bare Ge(100) p(2×2) surface with tilted dimers, P atom (in Cl2P; bonded to 2 Cl, and to Ge of the surface) of reacted PCl3 (split into Cl2P (on Ge) and Cl (on Ge)), coverage 0.78 per nm² | r2SCAN on r2SCAN+rVV10 geometries (remark: other products may be lower) | Bader charge on P in the ground state 0.87 e
zinc-blende GaP (F-43m), vacancy of P, charge -3, atom: P with 4 Ga at 2.32 to 2.42 Å, 3.9 Å from the defect | r2SCAN (remark: metastable, as the same atoms form a lower defect; the vacancy's electrons may be shared out unevenly) | ground-state Bader charge of P -0.82 e | Bader charge difference Δq of P (defective minus pristine crystal) -0.02 e
ZrSi2 (Cmcm), P trapped at a vacancy of Zr, P next to 2 Si and 5 Zr, one Si atom moved from its own site to a site of Zr | r2SCAN | QTAIM atomic charge q(P) -1.50 e | phosphorus atomic volume V from Bader partitioning 20.4 Å3